Calculated properties

| formula | case | functional | remark | transition level above valence band of In0.5Ga0.5As (0/-1) [eV] |
|---|---|---|---|---|
| an In vacancy near the interface of Al2O3 on cation-terminated In0.5Ga0.5As(001) | 3.3 Å into the In0.5Ga0.5As from interface 2, the lower cation-terminated (001) face of In0.5Ga0.5As against Al2O3, at a site bonded to 4 As | TASK | one site in one model; one charge is only metastable; includes a wider rearrangement of the stack; the defect moves or rebonds away from this site; the same calculation in HSE06 missed its lab check | -0.33 |